First-principles data

Within HSE06 on r2SCAN geometries, an In atom (neighbours O at 2.09, 2.12, 2.19, 2.20 and 2.20 Å; nearest metal Ga at 2.92 Å; 6.23 Å from the defect) at an O vacancy holding one H (charge 0; as H on metal; the missing O was bonded to 1 In, 1 Ga and 1 Zn; nearest metals Ga at 1.8 Å, Zn at 2.1 Å, In at 2.5 Å, Zn at 2.7 Å and Zn at 3.2 Å) in amorphous InGaZnO<sub>4</sub> (a-InGaZnO<sub>4</sub>) (remark: not checked against measurements; a learned potential made the glass; it may ionize in a larger cell; this method's Ga and In couplings were 30 to 70% too small in two measured radicals; the isotropic part lacks core polarization; this form is never the stable one in HSE06) is found to have an isotropic hyperfine constant A<sub>iso</sub> of ¹¹⁵In of 84.0 MHz, a smallest-magnitude principal value of the ¹¹⁵In hyperfine tensor of 83.0 MHz, a principal value of A(¹¹⁵In) with the second-largest magnitude of 83.0 MHz and a ¹¹⁵In A-tensor principal value (largest by absolute value) of 85.0 MHz.